Within r2SCAN molecular dynamics, the recoil ejection of Br from the surface of (110)-oriented copper with 8.4 × 10¹⁴ bromine atoms/cm² added to its bare surface (T = 0 K, cell area A = 0.72 nm², E_recoil = 3.157 eV, outward and ⊥ surface, Br bound to 5 substrate Cu atoms, height −0.16 Å relative to the topmost atom, single trajectory) (remark: may be off, as the trajectory didn't conserve energy well) is found to have a magnetisation integrated within the Br's atomic spheres at t = 221.01 fs of 0.00 μB.